## Ba₄CdTe₅ (space group I4/mmm, no. 139)
PET-OMat-S (machine-learned potential) results
lowest optical phonon at the zone centre (negative if imaginary): -82.98 cm⁻¹

## BeZnSnSiP₄ (space group I4̄, no. 82), at the lattice parameters of BeCdSnSiP₄
r²SCAN results
mean distance to the nearest neighbour: 2.336 Å
mean distance from the Zn site to its 4 nearest neighbours: 2.398 Å

## SrCuGe2 (space group R-3m)
r²SCAN results
phonon-limited resistivity at 300 K: 24.9 μΩ cm

## KIBr2 (space group P63/mmc)
PBEsol results
mean electron mass: 0.70 m_e

## Y₂HfP₃ (space group I4/mmm, no. 139)
PBEsol results
density of states within about 0.2 eV of the Fermi level: 0.242 states/eV per atom
shear modulus (Hill average): 73.90 GPa
Young's modulus (Hill average): 181.2 GPa
elastic constant C11: 200.5 GPa
elastic constant C12: 98.57 GPa
elastic constant C13: 28.24 GPa

## InGaPSb (space group R3m, no. 160), under uniaxial strain of +3.6% in the [0001] direction
r²SCAN results
mean transverse strain: -0.729 %

## Y₃PdZn₂ (space group P3̄m1, no. 164)
PBEsol results
density of states within about 0.2 eV of the Fermi level: 0.572 states/eV per atom
shear modulus (Hill average): 36.41 GPa
Young's modulus (Hill average): 94.51 GPa
elastic constant C11: 130.6 GPa
elastic constant C12: 56.61 GPa
elastic constant C13: 47.61 GPa

## HfAsSb (space group P4/nmm)
TM results
energy of formation: -0.51 eV/atom

## VPbO2 (space group R-3m)
HSE06 results
calculated band gap: 0.00 eV

## MgV₂Ga₄ (space group I4/mmm, no. 139)
AM05 results
density of states within about 0.2 eV of the Fermi level: 0.531 states/eV per atom

## Sr₃MgAg₂ (space group P4/mmm, no. 123)
PBEsol results
density of states within about 0.2 eV of the Fermi level: 0.900 states/eV per atom
shear modulus (Hill average): 15.07 GPa
Young's modulus (Hill average): 38.22 GPa
elastic constant C11: 47.25 GPa
elastic constant C12: 18.55 GPa
elastic constant C13: 19.73 GPa

## In₂Al₃As₃P₂ (space group Imm2, no. 44)
SevenNet-0 (machine-learned potential) results
energy of formation: -0.41 eV/atom

## delafossite silver aluminum oxide (space group R3̄m, no. 166), +4.5% shear deformation between [0001] and [112̄0]
HSE06 results
calculated smallest direct gap: 4.143 eV

## SrNiSn₂Ge (space group I4mm, no. 107)
MACE-MPA-0 (machine-learned potential) results
remark: without LO-TO splitting
top optical phonon: 225 cm-1

## Cd₄SnGeO₈ (space group C2/m, no. 12), +1.5% biaxial strain parallel to (010), zero out-of-plane strain
MACE-MPA-0 (machine-learned potential) results
lowest optical phonon at the zone centre (negative if imaginary): 63.99 cm⁻¹

## HfTi₂ (space group P6̄m2, no. 187)
PBEsol results
resistivity times mean free path, ρλ (in the basal plane): 11.76 10⁻¹⁶ Ω m²
resistivity times mean free path, ρλ (along c): 11.89 10⁻¹⁶ Ω m²

## HfMoN (space group P4/nmm, no. 129)
r2SCAN+SOC results
density of states within about 0.2 eV of the Fermi level: 0.364 states/eV per atom

## BaMgSe₂ (space group Pmmn, no. 59)
PBEsol results
volume: 28.0 Å³/atom

## AlB2-type ScZn₂
PBEsol results
volume: 16.7 Å³/atom

## KYSSe (space group R3m)
r²SCAN results
energy of formation: -2.14 eV/atom

## ordered Mg₀.₅Zn₀.₅Se (space group R3m, no. 160), under 1.5 GPa
PET-OMat-S (machine-learned potential) results
volume: 24.6 Å³/atom

## Hg₄Cd₃Se₂Te₅ (space group R3m, no. 160), at the lattice parameters of Hg₄Zn₃Se₂Te₅
HSE06 results
calculated band gap: 0.21 eV

## TaW₃Mo₂ (space group Cmm2, no. 35)
PBEsol+DMFT results
largest lasting moment of a d shell in the paramagnet: 0.073 μB
largest instantaneous moment of a d shell: 1.747 μB
mass enhancement of the quasiparticles: 1.037

## CdMnS₂ (space group Pmm2, no. 25)
MACE-MPA-0 (machine-learned potential) results
remark: not the ground state
shear modulus (Hill average): 12.43 GPa
Young's modulus (Hill average): 34.30 GPa
Poisson's ratio (Hill average): 0.380
longitudinal speed of sound in a polycrystal: 4.014 km/s
transverse speed of sound in a polycrystal: 1.766 km/s
elastic Debye temperature: 205.4 K